SiH₂I₂ adsorption complex on OH-covered amorphous Al₂O₃, with 7.2 OH groups/nm², molecularly adsorbed at 0.90 per nm² | ωB97M-V//r²SCAN+rVV10 (remark: not checked against measurements; partly dissociated, with a bond stretched by over 18%; one small patch, and a learned potential made the glass; the surface is metastable, as it has a lower form; a bond of the surface opens) | electronic adsorption energy ΔE_ads, exothermic negative: -1.44 eV
H2S adsorbed on bare α-quartz SiO2(0001), closed by siloxane bridges, coverage 0.70 per nm², intact | CCSD(T)-corrected RPA+rSE//r²SCAN+rVV10 (remark: not checked against measurements) | electronic adsorption energy ΔE_ads, exothermic negative: -0.17 eV
2,2,6,6-tetramethyl-3,5-heptanedione (enol) adsorbed on Ru(0001), with a quarter layer of O in hcp hollows (2×2), molecularly adsorbed at 0.57 per nm² | vdW-DF2 (remark: not checked against measurements) | electronic adsorption energy ΔE_ads, exothermic negative: -0.88 eV
H2S adsorbed on chlorinated monoclinic HfO2(-111), with 2.3 terminal Cl and 6.9 bridging Cl per nm², coverage 0.76 per nm², intact | rev-vdW-DF2//r²SCAN+rVV10 (remark: not checked against measurements) | electronic adsorption energy ΔE_ads, exothermic negative: -0.23 eV